DFT (PBEsol) gives D03 YMg₃ a volume of 24 Å³/atom.

DFT (PBEsol) predicts that Li₇N₂F in Cm has a volume of 9 Å³/atom.

the RPA on formation and cohesion (on PBEsol's orbitals) predicts that TiAs₂ in Pnma (remark: from hcp Ti and grey As) has a formation energy by the RPA of -0.68 eV per atom.

DFT (PBE) gives Cl in Cmce (spin polarization neglected) an energy of formation of -0.1 eV/atom.